Computed values

formula, symmetry, system, method, remark, result
(101) surface of α-cristobalite SiO2 with a single-silanol density of 4.9 nm⁻², -, "N atom (in C4H13N2O3Si; bonded to 2 C and Si) of the adsorbed product of the step O-SiH(NMe2)2* + O3 → O-Si(NMe2)2(OOOH)* (earlier: SiH(NMe2)3 binds at O-H and loses NMe2 as HNMe2), coverage 0.61 per nm²", r2SCAN on r2SCAN+rVV10 geometries, the product may have lower forms, "ground-state Bader charge of N -1.60 e; final-state partial charge on N from Bader analysis, including the charge of the core hole -1.34 e; extra electrons in the adsorbate's Bader volumes with the core hole relative to the ground state (overestimate of charge transfer) 0.08"
monoclinic hafnia, "P2_1/c, No. 14", "Lu substitutional on Hf adjacent to an Al substitutional on Hf, charge -1, spin 1/2, about C1 symmetry, nucleus: Al with 6 O at 1.85 to 2.16 Å, part of the defect, 1.89 Å from the atom with the most spin", HSE, this charge is never the stable one, quadrupole coupling constant C_Q(²⁷Al) -3.28 MHz; η 0.43; N↑ − N↓ in the atom's Voronoi cell -0.006 electrons; site-projected net spin of s character (PAW sphere) -0.002 electrons; p contribution to the site's PAW-sphere spin magnetisation -0.003 electrons; d-orbital spin population in the atom's PAW sphere -0.001 electrons